Simulation summary

At the DFT (r2SCAN) level, Ti₆IrCu [I4/mmm] shows an unscreened Drude ħω_p of 2.99 eV, a minimum unscreened plasma energy over polarizations of 2.63 eV, a lowest volume plasmon energy Ep of 16.79 eV, a plasmonic quality factor −ε1/ε2 at 633 nm of 0.17, a solar absorptivity of the opaque material of 39 % and a T_vis of a 10 nm film of 22 %.
At the DFT (r2SCAN) level, MnFeZn₂ [I4/mmm] shows an unscreened Drude ħω_p of 6.27 eV, a minimum unscreened plasma energy over polarizations of 5.82 eV, a lowest volume plasmon energy Ep of 14.83 eV, a plasmonic quality factor −ε1/ε2 at 633 nm of 0.20, a solar absorptivity of the opaque material of 38 % and a T_vis of a 10 nm film of 31 %.
At the DFT (r2SCAN) level, La₃Cu₄Ge₂ [C2/m] shows an unscreened Drude ħω_p of 2.65 eV, a minimum unscreened plasma energy over polarizations of 1.72 eV, a lowest volume plasmon energy Ep of 12.92 eV, a plasmonic quality factor −ε1/ε2 at 633 nm of 0.18, a solar absorptivity of the opaque material of 47 % and a T_vis of a 10 nm film of 35 %.
According to DFT (r2SCAN), TaMo [P4/nmm] has an unscreened Drude ħω_p of 6.69 eV, a minimum unscreened plasma energy over polarizations of 5.43 eV, a lowest volume plasmon energy Ep of 14.77 eV, a solar absorptivity of the opaque material of 36 %, a T_vis of a 10 nm film of 17 % and a width of the hyperbolic frequency range of 0.00 eV.
According to DFT (r2SCAN), Mn₂Fe₅Al [I4/mmm] has an unscreened Drude ħω_p of 2.96 eV, a minimum unscreened plasma energy over polarizations of 2.17 eV, a plasmonic quality factor −ε1/ε2 at 633 nm of 0.20, a solar absorptivity of the opaque material of 38 %, a T_vis of a 10 nm film of 17 % and an average imaginary part of the interband relative permittivity (800–2500 nm) of 46.
According to DFT (r2SCAN), Ca2Pt2Ga3Ge [Cm] has an unscreened Drude ħω_p of 4.73 eV, a minimum unscreened plasma energy over polarizations of 4.03 eV, a lowest volume plasmon energy Ep of 13.98 eV, a plasmonic quality factor −ε1/ε2 at 633 nm of 0.14, a solar absorptivity of the opaque material of 41 % and a T_vis of a 10 nm film of 30 %.
According to DFT (r2SCAN), ScCoRuGe [F4̄3m] has an unscreened Drude ħω_p of 1.52 eV, a lowest volume plasmon energy Ep of 17.25 eV, a solar absorptivity of the opaque material of 48 %, a T_vis of a 10 nm film of 25 % and an average imaginary part of the interband relative permittivity (800–2500 nm) of 25.
According to DFT (r2SCAN), Pt₅Cu₃ [P1] has an unscreened Drude ħω_p of 3.52 eV, a minimum unscreened plasma energy over polarizations of 2.95 eV, a plasmonic quality factor −ε1/ε2 at 633 nm of 0.73, a solar absorptivity of the opaque material of 28 %, a T_vis of a 10 nm film of 19 % and a width of the hyperbolic frequency range of 0.00 eV.
At the DFT (r2SCAN) level, Sc₂MoInC [P4/mmm] shows an unscreened Drude ħω_p of 2.97 eV, a minimum unscreened plasma energy over polarizations of 2.36 eV, a lowest volume plasmon energy Ep of 9.01 eV, a plasmonic quality factor −ε1/ε2 at 633 nm of 0.09, a solar absorptivity of the opaque material of 48 % and a T_vis of a 10 nm film of 28 %.
At the r2SCAN+rVV10 level, Ba₂Pd₂Bi₃ [Cmcm] shows an unscreened Drude ħω_p of 2.26 eV, a minimum unscreened plasma energy over polarizations of 1.60 eV, a lowest volume plasmon energy Ep of 11.41 eV, a solar absorptivity of the opaque material of 50 %, a T_vis of a 10 nm film of 35 % and a width of the hyperbolic frequency range of 0.00 eV.
According to DFT (r2SCAN), MgHfPt₆ [P4/mmm] has an unscreened Drude ħω_p of 4.54 eV, a minimum unscreened plasma energy over polarizations of 4.06 eV, a lowest volume plasmon energy Ep of 21.42 eV, a solar absorptivity of the opaque material of 42 %, a T_vis of a 10 nm film of 14 % and a width of the hyperbolic frequency range of 0.00 eV.
According to DFT (r2SCAN), SrAlSi [P6₃/mmc] has an unscreened Drude ħω_p of 3.76 eV, a minimum unscreened plasma energy over polarizations of 2.83 eV, a lowest volume plasmon energy Ep of 12.64 eV, a solar absorptivity of the opaque material of 59 %, a T_vis of a 10 nm film of 41 % and a width of the hyperbolic frequency range of 0.09 eV.